Within HSE06, a Si dangling bond (backed by two Si and one Ge, a centre of the Pb family) near the interface of SiO₂ on strained Si₀.₇₅Ge₀.₂₅(001), lattice-matched in-plane to Si (0.9 Å into the Si0.75Ge0.25 from interface 1, total charge 0, reaction: Si• + H2 → Si-H + H) (remark: one path at one site in one model; this method missed its lab check) is found to have a ΔE(∞), reactants and products each at infinite separation of 1.09 eV.

The recoil ejection of O from the surface of fluorinated monoclinic HfO₂(-111) at a coverage of 18.3 F nm⁻² (O atom 2.94 Å below the topmost atom, with 4 O-Hf bonds to the surface, recoil along the outward surface normal, 1.31 nm² cell, 0 K) was studied in r2SCAN molecular dynamics (remark: not checked against measurements; it probably has to squeeze past another atom), where its min. recoil energy required for ejection equals 18.6 eV and its recoil-threshold to frozen-atom-removal energy ratio equals 1.93.